Simulation summary

CaZn3O4 (P-43m) by PBE+D3(BJ) → theoretical band gap 1.64 eV
defect chalcopyrite CdIn2Te4 (I-4) by HSE06@PBE → theoretical band gap 1.47 eV; vs lab value: band gap 1.15 eV (indirect)